Computed values

Sn substituting for Ti in Ti3Ag3S8 in R-3m (1 in 6) was studied in DFT-PBEsol, where its substitutional energy equals 2.81 eV.
Cd on the Nb site in D022 NbPd3 in I4/mmm (1 out of 9) was studied in r2SCAN-L (remark: doubtful: it includes the strain energy of another functional's geometry), where its substitutional energy equals 0.30 eV.
Within DFT-HSE06, Sn substituting for Sb (site 1 of 3) in In2Al2PSb3 in Pm (1 in 12) (remark: doubtful) is found to have a substitutional energy of 1.02 eV.
Co substituting for Pd (10-fold site) in CaPd12 in P6/mmm (1 in 36) was studied in r2SCAN+rVV10 (remark: doubtful: it includes the strain energy of another functional's geometry), where its substitutional energy equals -0.13 eV.